Simulation summary

Crystal  System  Method  Remark  Core-level Hf 4f7/2 binding energy (from the vacuum level of the adsorbate-free surface, calibrated to one measured line) [eV]
F-terminated monoclinic HfO2(001) (7.6 bridging F/nm²)  surface Hf atom (bonded to 5 O and 2 F, and to O of the adsorbate; 1.4 Å below the adsorbate-free surface's top heavy atom) beside adsorbed atomic O, coverage 0.95 per nm²  PBEsol ΔSCF on r2SCAN+rVV10 geometries  its lab check passed, but had no case like this; one of several forms of this termination; the surface is metastable, as it has a lower form; its calibration, in a metal, may not carry over; less sure for a transition metal in a compound  22.57